Computed values

orthorhombic Ti-In compound Ti$_5$In$_6$ in Immm, #71 by PBEsol -> density of states within about 0.4 eV of the Fermi energy 0.868 states/eV per atom, shear modulus (VRH average) 40.33 GPa, Young's modulus E in the Hill approximation 106.2 GPa, Poisson's ratio (Hill) 0.317, longitudinal wave velocity of the polycrystalline aggregate 4.559 km s⁻¹, shear sound speed (polycrystalline) 2.360 km s⁻¹
(10$\bar{1}$1)-oriented trigonal Co-Ag compound Co$_2$Ag surface in P$\bar{3}$m1, #164, 8.9 Å thick film by r2SCAN -> work function 4.57 eV
rhombohedral La-Ag-Zn compound LaAg$_2$Zn in R$\bar{3}$m, #166 by r2SCAN+SOC (remark: doubtful: it includes the strain energy of another functional's geometry) -> ΔE$_f$ -0.23 eV atom⁻¹
monoclinic lithium tantalum oxide (Li$_2$TaO$_3$) in C2/m, #12, neutral vacant lithium site (site 3 of 3), 36-atom supercell, elemental reference states by PBEsol -> E$_{form}$ 1.73 eV